Formula; Space group; Case; Method; Remark; Result
tetragonal LaRuSn3(100) surface; I4mm; 4.7 Å film; HSE06; doubtful: it includes the strain energy of another functional's geometry; surface energy 0.98 J/m²
Sn5Ge4Si7; Pm; neutral Ge vacancy (site 3 of 4), 32-atom cell, from the pure elements; r²SCAN; -; formation energy 0.65 eV
orthorhombic MgRhIn2(001) surface; Cmcm; 16.8 Å film; r²SCAN; -; "mean distance to the nearest neighbour 2.725 Å; distance between the film's outermost nuclei 15.71 Å; shortest distance between two atoms 2.630 Å"
9R copper; -; -; WC; -; "density of states within about 0.2 eV of the Fermi level 0.311 states/eV per atom; mean Fermi velocity 9.844 10⁵ m/s"
CoNiCu2; P-6m2; -; PBEsol; -; formation energy 0.09 eV per atom
CsKH2Br4; I422; -; vdW-DF3-opt2; -; volume 30.4 Å³ per atom
orthorhombic ScSe (scandium monoselenide); Cmcm; -; OFR2; -; theoretical band gap 0.00 eV
trigonal Mg3Ag2Ga4Al2; P-3m1; -; HSE06; -; theoretical band gap 0.00 eV
Ga2BAs3; I-4m2; (100) surface, 3.8 Å film; MS-PBEl; doubtful: it includes the strain energy of another functional's geometry; surface energy 0.48 J/m²
hexagonal Sc3Ru3Ge2Si; P-62m; neutral scandium vacancy, 27-atom cell; HSEsol; -; density of states within about 0.4 eV of the Fermi level 0.358 states/eV per atom
orthorhombic PdPt5AlIn; Immm; -; PBEsol; -; formation energy -0.52 eV per atom
monoclinic Ga2Al5N7(100) surface; C2/m; 9.1 Å film; LDA; doubtful: the cells may differ in a second way, such as a distortion that only some of them made, so their differences needn't come from the stated change; ionization energy 5.28 eV
L12 PdCu3; -; -; HSEsol; -; density of states within about 0.4 eV of the Fermi level 0.245 states/eV per atom
monoclinic ZrSnO4(001) surface; C2/c; 7.6 Å film; PBEsol; -; surface energy 1.13 J/m²
monoclinic Ta4Pt4Si3Ge; Cm; -; r²SCAN; -; "transverse speed of sound in a polycrystal 2.415 km/s; elastic Debye temperature 322.1 K"
ordered inverse spinel magnesium orthotitanate; -; magnesium-site bismuth (6-fold site), 1 in 8; HSE06; -; "theoretical gap between filled and empty levels 1.687 eV; net spin moment of the cell 1 μB; largest spin moment on one atom 0.824 μB"